First-principles data

Crystal & Space group & Case & Method & Remark & Work function [eV] \\
\hline
(110)-oriented Fe$_{5}$WSi$_{4}$ surface & P4/mmm & 5.8 Å film & PBEsol & - & 4.91 \\
La2Pd6Sn & P-3m1 & (10-10) surface, 9.9 Å film & PBEsol & - & 3.45 \\
AuGa2 & Fm-3m & (111) surface, 14.0 Å film & PBEsol & doubtful & 4.29 \\
NiGe & - & (10-10) film, about 10 Å thick, with Pd for the outermost Ni & LDA & - & 4.83 \\
Mn5Fe2Ni3 & Cmmm & (110) surface, 9.3 Å film & PBEsol & doubtful & 4.32 \\
Zr3Se4Te2 & - & S substituting for Te in a sheet, 16.7% S & PBEsol & - & 5.17 \\
(100)-oriented ordered InSe$_{0.5}$S$_{0.5}$ surface & P2/m & 9.3 Å film & PBEsol & - & 4.98 \\
(100)-oriented TaRu$_{2}$Ge surface & I4/mmm & 10.3 Å film & BEEF-vdW & - & 4.67 \\
ordered W$_{0.5}$Mo$_{0.5}$Se$_{0.5}$Te$_{1.5}$ & - & substitutional bismuth impurity at the tellurium site (site 1 of 3) in a sheet, 1 in 18 & r2SCAN & doubtful & 5.18 \\
ordered W$_{0.5}$Mo$_{0.5}$S$_{1.5}$Se$_{0.5}$ & - & substitutional indium impurity at the tungsten site in a sheet, 1 in 6 & PBEsol & doubtful & 5.55 \\
(110)-oriented CrFe$_{2}$Al surface & P4/mmm & 5.9 Å film & r2SCAN & doubtful: the run may have ended in a false, metastable or unconverged electronic or spin state & 4.29 \\
TiZnGa & P-6m2 & (11-20) surface, 12.5 Å film & HSEsol & - & 4.74 \\
TiTaCu & P4/nmm & (100) surface, 4.8 Å film & HSEsol & - & 3.68 \\
TiSiGe & P2/c & (001) surface, 4.2 Å film & PBEsol & - & 3.92 \\
Mg2Sc6N & Fm-3m & (111) surface, 20.9 Å film & r2SCAN & - & 4.02 \\
Rh4Pt5Zn & P4/mmm & (110) surface, 7.7 Å film & TM & - & 5.32 \\
Sc$_{2}$Ni$_{6}$Si & - & (100) film, about 8 Å thick (on the ordered crystal's own axes), with Pt for the outermost Ni & HSE06 & - & 4.50 \\
(101)-oriented Zr$_{2}$N surface & I4$_{1}$/amd & 8.1 Å film & vdW-DF & - & 2.34 \\
(10$\bar{1}$1)-oriented Ni$_{4}$Zn surface & R$\bar{3}$m & 6.5 Å film & PBEsol & - & 4.74 \\
(101)-oriented Y$_{5}$PtZn$_{4}$ surface & P4/mmm & 10.4 Å film & r2SCAN & - & 3.38 \\
NbMoS$_{3}$Se & - & substitutional bromine impurity at the selenium site in a sheet, 1 in 6 & HSE06 & doubtful & 5.86 \\
(100)-oriented Au$_{8}$Zn$_{2}$Sn surface & C2/m & 21.2 Å film & PBEsol & - & 4.81 \\
Ti3Nb3GeSi2 & - & (10-10) film, about 12 Å thick (on the ordered crystal's own axes), with Pb for the outermost Si & v2-sregTM & - & 4.28 \\
Ta4Rh5 & I4/mmm & (100) surface, 16.8 Å film & HSE06 & - & 4.38 \\
LaHg$_{2}$ & - & (11-20) film, about 8 Å thick, with Cu for the outermost Hg & r2SCAN & - & 3.18 \\
(110)-oriented Ti$_{3}$FeIr$_{2}$ surface & P4/mmm & 4.1 Å film & HSE06 & - & 4.25 \\
(110)-oriented Sc$_{4}$RuPd$_{3}$ surface & P4/mmm & 9.1 Å film & HSE06 & - & 3.78 \\
(100)-oriented Mg$_{7}$In$_{2}$Ga$_{2}$ surface & C2/m & 10.3 Å film & rMS-RPBEl & - & 3.57 \\
NiSn & P6/mmm & (10-11) surface, 8.3 Å film & PBEsol & - & 4.64 \\
(11$\bar{2}$0)-oriented TaMoN surface & R3m & 7.4 Å film & r²SCAN+SOC & - & 3.86 \\
(11$\bar{2}$0)-oriented BaCu$_{2}$In surface & R$\bar{3}$m & 6.7 Å film & HISS+SOC & - & 3.15 \\
NiPt & - & (001) film, about 8 Å thick, with Fe for the outermost Ni & GAM & - & 4.83 \\